DFT results

HISS gives SrAs in Immm a theoretical electronic band gap of 0.61 eV.
rev-vdW-DF2 gives the (10-11) surface of SrBi2O6 in P63/mcm (6.6 Å film) a theoretical lowest direct bandgap of 0.890 eV.
r2SCAN meta-GGA predicts that Ga4 S1 Se1 Si2 in I4̄, #82 has a polycrystalline shear modulus in the Voigt-Reuss-Hill approximation of 39.49 GPa, an E_VRH of 98.87 GPa, an enthalpy of mixing ΔH_mix from the I4̄2d end members Ga₂SiS and Ga₂SiSe of 3.107 meV atom⁻¹, a Hill-averaged Poisson ratio of 0.252, a polycrystalline P-wave velocity of 5.352 km/s and a polycrystalline transverse sound velocity of 3.083 km/s.
DFT (PBEsol) gives Mn2 Si1 Ta1 in Fm3̄m, #225 a stiffness matrix element C12 of 183.3 GPa, a stiffness matrix element C44 of 135.6 GPa, a largest on-site spin moment of 0.530 Bohr magnetons, a Hill-averaged Poisson ratio of 0.290, a polycrystalline P-wave velocity of 6.298 km/s and a polycrystalline transverse sound velocity of 3.425 km/s.